Computed values

1. 2H-phase WSe2 (P63/mmc) with 12.5% substitution of Ta for W (dopant density 2.0×10²¹ cm⁻³), bulk layered crystal, periodic array of neutral dopants, at the undoped r2SCAN+rVV10 lattice, no spin-orbit coupling: LAK on r2SCAN+rVV10 geometries (remark: not checked against measurements; the sampled k-points may miss some valleys) E_V − E_F (undoped host with the same number of holes in jellium) 0.478 eV
2. Cd-doped InAs (F-43m, 5.6×10²⁰ cm⁻³, 3.12% of In sites substituted), periodic array of neutral dopants, at the undoped r2SCAN+rVV10 lattice, no spin-orbit coupling: LAK on r2SCAN geometries (remark: not checked against measurements) E_V − E_F (undoped host with the same number of holes in jellium) 0.175 eV
3. C-doped InP (F-43m, 3.1×10²⁰ cm⁻³, 1.56% of P sites substituted), periodic array of neutral dopants, at the undoped r2SCAN+rVV10 lattice, no spin-orbit coupling: LAK on r2SCAN geometries (remark: not checked against measurements) depth of the Fermi level below the VBM 0.102 eV, E_C − E_F 1.639 eV
4. Al-doped SiGe (F-43m, 3.7×10²⁰ cm⁻³, 1.56% of Si sites substituted), ordered alloy, periodic array of neutral dopants, at the undoped r2SCAN lattice, no spin-orbit coupling: TASK on r2SCAN geometries (remark: not checked against measurements) distance of the Fermi level below the top of the valence band when as many holes are added to the undoped host's rigid bands 0.213 eV, rigid-band density of states at the Fermi level of the undoped host at the same hole concentration 2.7e+21 per eV per cm³
5. InAs (F-43m) with Mg on 3.7% of the In sites (6.6×10²⁰ cm⁻³), periodic array of neutral dopants, at the undoped r2SCAN+rVV10 lattice, no spin-orbit coupling: r2SCAN (remark: not checked against measurements) depth of the Fermi level below the VBM 0.193 eV, E_C − E_F 0.397 eV
6. gallium-doped 3C-SiC (F-43m) with [Ga_Si] = 7.6×10²⁰ cm⁻³ (1.56% of that sublattice), periodic array of neutral dopants, at the undoped r2SCAN lattice, no spin-orbit coupling: LAK on r2SCAN geometries (remark: not checked against measurements) distance of the Fermi level below the top of the valence band when as many holes are added to the undoped host's rigid bands 0.099 eV, rigid-band density of states at the Fermi level of the undoped host at the same hole concentration 1.1e+22 per eV per cm³
7. InP (F-43m) with Ge on 6.25% of the P sites (1.2×10²¹ cm⁻³), periodic array of neutral dopants, at the undoped r2SCAN+rVV10 lattice, no spin-orbit coupling: r2SCAN (remark: not checked against measurements) distance of the Fermi level below the top of the valence band when as many holes are added to the undoped host's rigid bands 0.273 eV, rigid-band density of states at the Fermi level of the undoped host at the same hole concentration 7.1e+21 per eV per cm³
8. diamond (Fd-3m structure) in which boron substitutes for 1.56% of the carbon atoms (2.8×10²¹ impurities per cubic centimeter), periodic array of neutral dopants, at the undoped r2SCAN lattice, no spin-orbit coupling: LAK on r2SCAN geometries (remark: not checked against measurements) distance of the Fermi level below the top of the valence band when as many holes are added to the undoped host's rigid bands 0.540 eV, rigid-band density of states at the Fermi level of the undoped host at the same hole concentration 8.1e+21 per eV per cm³